formula & symmetry & functional & result & observed \\
\hline
rhombohedral LaK2CsBr6 & #146 & r²SCAN+rVV10 & centre of gravity of the occupied La 4f states with respect to the top of the valence band -0.41 eV; per-atom electron population of the occupied Br(4p) states 5.6; centre of gravity of the occupied Br 4p states with respect to the top of the valence band -0.68 eV & - \\
cubic Rb2S & - & r²SCAN+rVV10 & shear elastic modulus 7.5 GPa; Young's modulus E 19.9 GPa; transverse contraction ratio 0.32; D_calc 2.95 g cm⁻³; bulk modulus of elasticity 18.7 GPa; universal anisotropy index A^U 0.06 & density = 2.91 g/cm³ (cubic, 298 K) \\
tetragonal CoAgTlCl4 & #82 & r²SCAN+U+rVV10 & net magnetization 0.43 Bohr magnetons per atom & - \\
orthorhombic PtNiGe2 & #31 & DFT (r2SCAN) & average volume per atom 15.0 A^3/atom & - \\
triclinic C8H7CuIN3 & #2 & r²SCAN+rVV10 & shortest N–H distance 1.02 Å; shortest C–H distance 1.08 Å; shortest C–N distance 1.34 Å; first-neighbor distance r(C–C) 1.37 Å; shortest Cu–N distance 1.94 Å; shortest H–I distance 2.57 Å & - \\
orthorhombic MnBa2Se4 & #62 & hybrid DFT (HSE06) & computed band gap 0.00 eV & - \\
tetragonal In4Ag8Ca & #139 & DFT (r2SCAN) & indium electric field gradient (V_zz) -4.70 ×10²¹ V/m²; EFG asymmetry parameter η at the In site 0.49; In quadrupolar coupling magnitude 87.7 MHz; highest zero-field quadrupole resonance frequency of the In nuclei 14.3 MHz & - \\
monoclinic Lu2GeO5 & #15 & DFT (r2SCAN) & CBM effective mass 0.43 m_0 & - \\
Sr2RhCu3Sn4 & P-4m2 & DFT (r2SCAN) & per-atom electron population of the occupied Sn(5p) states 3.2; centroid of the occupied Sn 5p PDOS (E_F = 0) -2.77 eV & - \\
trigonal La3P2Te & #164 & r²SCAN+rVV10 & imaginary part of the interband dielectric function at 0.5 eV 6.9; imaginary part of the interband dielectric function at 0.75 eV 20; imaginary part of the interband dielectric function at 1 eV 4.8; imaginary part of the interband dielectric function at 1.25 eV 2.1; imaginary part of the interband dielectric function at 1.5 eV 1.1; imaginary part of the interband dielectric function at 2 eV 2.8 & - \\
orthorhombic AlMnRb2Se4 & #70 & r²SCAN+rVV10 & ΔE_f -1.16 eV/atom & - \\
Ca6VN5 & P63/mcm & DFT (r2SCAN) & net magnetization 0.00 Bohr magnetons per atom & - \\